Simulation summary

Within HISS, the H-decorated C_O defect in the near-interface region of a-Al2O3 on bixbyite In2O3(001) (0.4 Å from interface 1 on the amorphous Al2O3 side) (remark: one site in one model; shallow levels aren't counted; the passivant doesn't stay bonded at the defect; a nearby site is lower; a lower state of another sort isn't counted; includes a wider rearrangement of the stack; its depth differs with its charge) is found to have a stable charge with the Fermi level at the VBM of bixbyite In2O3 of 7 e and a stable charge with the Fermi level at the CBM of bixbyite In2O3 of -1 e.